DFT results

HSE06 with r2SCAN's spin-orbit shift gives a PtS2/InSe van der Waals heterostructure a computed energy gap of InSe of 2.39 eV and a computed energy gap of PtS2 of 2.62 eV.
HSE06 with r2SCAN's spin-orbit shift gives WTe2 on MoSe2 a computed energy gap of MoSe2 of 1.79 eV and a computed energy gap of WTe2 of 1.14 eV.
HSE06 with r2SCAN's spin-orbit shift predicts that a BiITe/WSe2 van der Waals heterostructure has a computed energy gap of WSe2 of 1.72 eV and a computed energy gap of BiITe of 1.17 eV.
HSE06 with r2SCAN's spin-orbit shift predicts that Mo0.25W0.75Te2 on PtSeS has a computed energy gap of PtSeS of 2.11 eV and a computed energy gap of Mo0.25W0.75Te2 of 1.22 eV.
HSE06 with r2SCAN's spin-orbit shift gives a Bi2Te3/PtSeS van der Waals heterostructure a computed energy gap of PtSeS of 2.11 eV.
HSE06 with r2SCAN's spin-orbit shift gives a MgCl2/Cu2WS4 van der Waals heterostructure a computed energy gap of Cu2WS4 of 2.48 eV and a computed energy gap of MgCl2 of 7.44 eV.
HSE06 with r2SCAN's spin-orbit shift gives a LaOI/MoTeSe van der Waals heterostructure a computed energy gap of MoTeSe of 1.59 eV and a computed energy gap of LaOI of 4.50 eV.
HSE06 with r2SCAN's spin-orbit shift predicts that a MoTeSe/MoxW1−xS2 (x = 0.75) van der Waals heterostructure has a computed energy gap of Mo0.75W0.25S2 of 2.06 eV and a computed energy gap of MoTeSe of 1.59 eV.
HSE06 with r2SCAN's spin-orbit shift gives a PtSe2/MoxW1−xTe2 (x = 0.75) van der Waals heterostructure a computed energy gap of Mo0.75W0.25Te2 of 1.33 eV and a computed energy gap of PtSe2 of 1.74 eV.
HSE06 with r2SCAN's spin-orbit shift gives a PtSeTe/GeH van der Waals heterostructure a computed energy gap of GeH of 1.95 eV and a computed energy gap of PtSeTe of 1.13 eV.
HSE06 with r2SCAN's spin-orbit shift gives PtSe2 on ZrNBr a computed energy gap of ZrNBr of 2.58 eV and a computed energy gap of PtSe2 of 1.74 eV.
HSE06 with r2SCAN's spin-orbit shift predicts that a Sb2Te2Se/In2Se3-tet van der Waals heterostructure has a computed energy gap of In2Se3-tet of 1.50 eV and a computed energy gap of Sb2Te2Se of 0.762 eV.